Calculated properties

We ran HSE06 on r²SCAN+rVV10 geometries on wurtzite Al0.67Sc0.33N with Si on 6.25% of the cation sites and compensating vacancies on 2.08% of the cation sites (stress-free, one quasi-random Al28Sc16Si3N48 cell, uniform polarization reversal through the layered hexagonal structure) (remark: not checked against measurements) and found that its ferroelectric switching energy barrier is 112.7 meV per formula unit.

When the band of the Hf-Cl stretch of Cl bonded to Hf (mixed with the torsion of OH bonded to Si; one mode per cell) at the reacting site after the step O-H* + HfCl4 → O-HfCl3* + HCl on amorphous SiO2 surface carrying 4.1 × 10¹⁴ OH/cm² (1.5 nm² surface cell) is calculated with rev-vdW-DF2 (remark: one small patch, and a learned potential made the glass; the product may have lower forms), the bond length averaged over the stretching bonds is 2.314 angstrom.

We ran r²SCAN + transition-state theory with r²SCAN vibrations on intermetallic Al2Ca in Fd-3m, no. 227 (0.2 at.% Al-rich) (remark: this method missed its lab check on diffusion in compounds; a lower path may exist) and found that its Arrhenius activation energy of the Al net-transport diffusion coefficient (not the tracer one) at 300 °C is 1.66 eV, its log10 of the mass-transport (non-tracer) diffusion coefficient of Al in cm²/s at 100 °C is -29.2, its log10 of the mass-transport (non-tracer) diffusion coefficient of Al in cm²/s at 300 °C is -21.6, its log10 of the mass-transport (non-tracer) diffusion coefficient of Al in cm²/s at 400 °C is -19.2, its pre-exponential factor of the net-transport (not tracer) diffusion coefficient of Al is 9e-08 cm²/s and its diffusion activation volume of Al, net mass transport rather than tracer is 1.25 atomic volumes.

When an In atom (bonded to 5 O; 3.89 Å from the defect) at an O vacancy holding one H (charge +1; as H on metal; the missing O was bonded to 2 In and 1 Ga; nearest metals In at 1.8 Å, In at 2.0 Å, Ga at 2.8 Å, In at 3.6 Å and Ga at 3.7 Å) in amorphous oxide of In and Ga in the atomic ratio 1:1 is calculated with r2SCAN meta-GGA (remark: not checked against measurements; a learned potential made the glass; includes a lasting rearrangement of the glass; without the cell's charged background, about 0.2 eV higher per unit of positive charge; with the core hole its sign may differ), the initial-state In 1s core-level binding energy shift relative to the In average in the defect-free film is 0.09 eV and the In 1s binding energy shift in the initial-state approximation, relative to the same atom without the defect is 0.00 eV.

We ran HSE06-D3(BJ)//r²SCAN+rVV10 on tricarbonyl(1,3-cyclohexadiene)ruthenium adsorbed on hydroxylated monoclinic ZrO2(-111) facet bearing 4.5 bridging OH groups per square nanometer (surface cell area 1.33 nm²) (remark: not checked against measurements) and found that its molecular adsorption energy, E(surface + molecule) − E(surface) − E(molecule) is -1.00 eV.

We ran r²SCAN-D4/SMD//B3LYP-D4 on the aqueous cleavage of the Si-N bond of Si(OSi(OH)3)(OH)2-NHSiH3 (a cluster model of nitride with silica on it) by H3PO4 (explicit solvation by 3 further H2O, 1 mol dm⁻³ etchant, by an associative mechanism) (remark: this method missed its lab check; ωB97M-V's Si-N barriers are far below those from measured etch rates) and found that its Gibbs free energy of activation ΔG‡ at 25 °C for the greatest climb from the reactants or any previously reached minimum is 19.8 kJ mol⁻¹ and its log10(k_Eyring/s⁻¹) per bond at 25 °C with 1 mol/L etchant is 9.3.

When a Si dangling bond (backed by three Si, a centre of the Pb family) near the interface of SiO2-covered Si(110) capped with HfO2 (top interface SiO2/Si(110), no. 1, 0.8 Å on the Si side) is calculated with HSE06 hybrid DFT (remark: one site in one model; this method failed its lab check), the E(+1/0) − E_V, with E_V of Si is 0.17 eV, the separation of the Si conduction-band bottom from the +1/0 charge-state transition level, E_CBM − ε is 0.95 eV, the ε(+1/0) − E_VBM, a-SiO2 is 3.71 eV, the thermodynamic transition level (+1/0), energy below the conduction band minimum of amorphous SiO2 is 3.76 eV, the ε(+1/0) − E_VBM, a-HfO2 is 3.03 eV and the thermodynamic transition level (+1/0), energy below the conduction band minimum of amorphous HfO2 is 2.52 eV.

When the second intermediate in the aqueous cleavage of the Si-O bond of Si(OH)F2-OSiH3 (a cluster model of SiO2) by water (helped by H2PO4⁻) (3 further explicit waters, etchant at 1 mol/L, associative path; at this point: adduct) is calculated with ωB97M-V/SMD//B3LYP-D4, the Wiberg bond order between the central Si and the leaving O is 0.64, the intrinsic atomic orbital (IAO) charge on the Si center is 1.94 e and the IAO charge on the leaving O is -1.01 e.